Calculated properties

PBEsol run on Lu2SbBi [R-3m] finished: density of states within about 0.2 eV of the Fermi energy = 0.158 states/eV per atom, mean Fermi speed = 7.563 10⁵ m/s
PBE run on FeNiTe2 [P-3m1], (10-10) in-plane biaxial strain of -3% finished: density of states within about 0.2 eV of the Fermi energy = 0.896 states/eV per atom, mean Fermi speed = 3.203 10⁵ m/s